Calculated properties

Within HISS, Au on Si's site next to C on Si's site in diamond cubic Si [Fd-3m] (net spin 0 μB at charge +1 and 1 μB at charge 0) (remark: from an extrapolated curve; such barriers missed their lab check, and real ones can be far lower) is found to have a classical activation energy for electron capture at charge +1, from the CC diagram of 1.72 eV.